{"formula": "O3-NaRhO2", "sg": "R-3m", "case": "Vac_{Na} (q = 0) defect, 28-site supercell, all Δμ = 0 relative to the elemental phases", "xc": "DFT (PBEsol)", "defect formation energy [eV]": 2.0}
{"formula": "ilmenite-type LiNbO3", "sg": "R-3", "xc": "vdW-DF", "theoretical band gap [eV]": 4.0, "expt.": "LiNbO3 (R3c): band gap = 4.0 eV (approximate value)"}
{"formula": "Ti2PtNiSi4", "sg": "Pm", "xc": "RPBE", "energy of formation [eV/atom]": -0.5}
{"formula": "ordered SnS1.25Se0.75", "sg": "R3m", "case": "Bi_{Sn} defect (next to 3 S and 3 Se), site fraction 1/8", "xc": "MACE-MPA-0 (machine-learned potential)", "substitution energy [eV]": 0.6}
{"formula": "In4AlP3As2", "sg": "Cm", "case": "(010) surface, 4.2 Å film", "xc": "MACE-MPA-0 (machine-learned potential)", "surface energy [J/m2]": 0.5}
{"formula": "YB6 (111)", "sg": "Pm-3m", "case": "9.5 Å thin film", "xc": "DFT (PBE)", "density of states within about 0.2 eV of the Fermi level [states/eV per atom]": 0.079}
{"formula": "NaPd3", "sg": "I4/mmm", "case": "In_{Pd} defect (site 1 of 2), site fraction 1/24", "xc": "DFT (PBEsol)", "lattice constant a [Å]": 3.969, "lattice constant c [Å]": 7.890, "mean distance from the doped site to its 12 nearest neighbours [Å]": 2.827, "change in volume per atom [%]": 1.340}
{"formula": "LaYSc2O6 (010)", "sg": "Cm", "case": "3.5 Å thin film", "xc": "DFT-LDA", "remark": "doubtful: it includes the strain energy of another functional's geometry", "surface energy [J/m2]": 1.3}